First-principles data

Within PET-OMat-S (machine-learned potential), N4Nb2TaTi (space group P4/mmm) is found to have a Hill-averaged shear modulus GH of 97.46 GPa, a Young's modulus E in the Hill approximation of 263.1 GPa, a c11 of 422.2 GPa, a c12 of 303.3 GPa, a c13 of 146.8 GPa and a c33 of 587.2 GPa.